r2SCAN run on CdPb6S7 (I4/mmm), +0.5% biaxial strain in the (001) plane finished: atomic volume = 26 Å^3/atom
EAM (force field) run on Ni2PtAl5 (Imm2) (remark: without LO-TO splitting) finished: highest optical phonon frequency at Γ = 312 cm^-1
MACE-MPA-0 (machine-learned potential) run on InN2V7 (P4/mmm) finished: formation energy = -0.5 eV per atom
SevenNet-l3i5 (machine-learned potential) run on Au7Ir (Fm-3m) finished: formation energy = 0.2 eV per atom
HSE06+D3(BJ) run on C9H5N (P-1), at 0.5 GPa (remark: doubtful: the cell isn't fully relaxed) finished: effective mass of electrons = 1.90 mₑ
SCAN run on La2MgO6Si (R-3), -2.4% biaxial strain in the (0001) plane finished: harmonic average of the effective mass of holes over crystal directions = 1.753 mₑ
PBEsol+D3(BJ) run on Ba2BrSb (R-3m), on the lattice of Ba2BiBr (remark: doubtful: it relaxed to a cell whose proportions differ from the given one's by over 8%) finished: Voigt–Reuss–Hill shear modulus = 13.42 GPa, isotropic Young's modulus in the Voigt–Reuss–Hill (VRH) scheme = 33.94 GPa, C11 = 61.97 GPa, C12 = 18.32 GPa, C13 = 25.66 GPa
SevenNet-0 (machine-learned potential) run on Ga2In2NSb3 (R-3m) finished: formation energy = 0.2 eV per atom
rVV10 run on ClHRb2 (P4/mmm) finished: elastic Debye temperature θ_D = 190.6 K
LDA run on Kr (Fm-3m), at 8 GPa finished: harmonic average of the effective mass of holes over crystal directions = 0.819 mₑ
MS1 run on tetramanganese nitride (Pm-3m), -1.5% biaxial strain in the (110) plane (remark: doubtful) finished: D(E) averaged from about 0.2 eV below to about 0.2 eV above E_F = 0.366 states/eV per atom, degree of spin polarisation around E_F = 44.17 %, largest local spin magnetic moment μ_spin = 3.528 μ_B [measured: unstrained Mn4N (perovskite type, Pm-3m): ordered moment 0.9 μB (for Mn, Mn(f) site, antiparallel to Mn(e))]
PBEsol+DMFT run on IrO6RhSr (P-31m) finished: maximum dynamically screened moment of a d shell in the paramagnetic state = 0.256 μ_B, largest unscreened (instantaneous) d-shell local moment = 1.369 μ_B, quasiparticle mass renormalisation = 1.118